Computed values

amorphous gallium zinc oxide with an atomic Ga:Zn ratio of 1:5, O atom (bonded to 4 Zn; 3.00 Å from the defect) at interstitial H (charge -1; as H on metal; nearest metals Zn at 1.7 Å, Zn at 1.8 Å, Zn at 2.8 Å, Zn at 3.3 Å and Zn at 3.4 Å); LAK on r²SCAN geometries (remark: such values missed their lab check; a learned potential made the glass; usually not the lowest form at this charge); quadrupole coupling C_Q of ¹⁷O: 2.49 MHz
amorphous mixed oxide of indium, gallium and zinc in the atomic proportions 2:1:1, O atom (bonded to 1 In, 2 Ga and 1 Zn; 2.12 Å from the defect) at interstitial H (charge +1; as a hydroxyl; nearest metals In at 2.5 Å, In at 2.5 Å, Ga at 2.5 Å, Ga at 2.5 Å and In at 2.9 Å); HSE06 on r²SCAN geometries (remark: such values missed their lab check; a learned potential made the glass); quadrupole coupling C_Q of ¹⁷O: 2.72 MHz
amorphous-phase Ga$_{2}$O$_{3}$, O atom (bonded to 3 Ga; to 2 Ga without the defect; 3.27 Å from the defect) at an O vacancy holding two H (charge 0; as two H on metals; the missing O was bonded to 3 Ga; nearest metals Ga at 1.6 Å, Ga at 2.0 Å, Ga at 2.1 Å, Ga at 3.0 Å and Ga at 3.6 Å); r2SCAN meta-GGA (remark: such values missed their lab check; a learned potential made the glass); quadrupole coupling C_Q of ¹⁷O: 4.65 MHz; field-gradient asymmetry η: 0.89
amorphous indium gallium oxide with an atomic In:Ga ratio of 2:1, O atom (bonded to 3 In and 1 Ga; 2.47 Å from the defect) at an O vacancy holding one H (charge +1; as H on metal; the missing O was bonded to 2 In and 1 Ga; nearest metals Ga at 2.0 Å, In at 2.1 Å, In at 2.2 Å, In at 3.4 Å and In at 3.6 Å); r2SCAN meta-GGA (remark: such values missed their lab check; a learned potential made the glass; includes a lasting rearrangement of the glass); quadrupole coupling C_Q of ¹⁷O: -1.91 MHz; field-gradient asymmetry η: 0.85
amorphous Ga-Zn oxide (Ga:Zn = 5:1), O atom (bonded to 3 Ga at 1.83 to 1.92 Å) (the 3rd highest in coupling of 3 such), defect-free, quenched sample 6; r²SCAN with semicore states (remark: such values missed their lab check; a learned potential made the glass); quadrupole coupling C_Q of ¹⁷O: 4.40 MHz
amorphous mixed oxide of indium, gallium and zinc in the atomic proportions 1:2:1, O atom (bonded to 2 In and 2 Ga; 3.55 Å from the defect) at an O vacancy holding one H (charge +1; as H on metal; the missing O was bonded to 2 In, 1 Ga and 1 Zn; nearest metals Zn at 2.0 Å, In at 2.2 Å, In at 2.3 Å, Ga at 2.5 Å and In at 3.3 Å); LAK on r²SCAN geometries (remark: such values missed their lab check; a learned potential made the glass); quadrupole coupling C_Q of ¹⁷O: 1.90 MHz
amorphous indium zinc oxide with an atomic In:Zn ratio of 1:2, O atom (neighbours Zn at 1.94 Å (which has 4 O), Zn at 2.03 Å (3 O), In at 2.11 Å (5 O), Zn at 2.22 Å (5 O); 3.25 Å from the defect) at an O vacancy (charge 0; the missing O was bonded to 3 In and 2 Zn; nearest metals Zn at 1.6 Å, In at 1.9 Å, In at 2.4 Å, Zn at 2.4 Å and In at 2.7 Å); r2SCAN meta-GGA (remark: such values missed their lab check; a learned potential made the glass; includes a lasting rearrangement of the glass); quadrupole coupling C_Q of ¹⁷O: -2.38 MHz; field-gradient asymmetry η: 0.75
amorphous In-Zn oxide (In:Zn = 2:1), O atom (bonded to 2 In and 1 Zn; 2.90 Å from the defect) at interstitial H (charge -1; as H on metal; nearest metals In at 1.7 Å, Zn at 1.8 Å, In at 2.1 Å, In at 3.3 Å and In at 3.4 Å); r2SCAN meta-GGA (remark: such values missed their lab check; a learned potential made the glass; usually not the lowest form at this charge); quadrupole coupling C_Q of ¹⁷O: 4.84 MHz; field-gradient asymmetry η: 0.49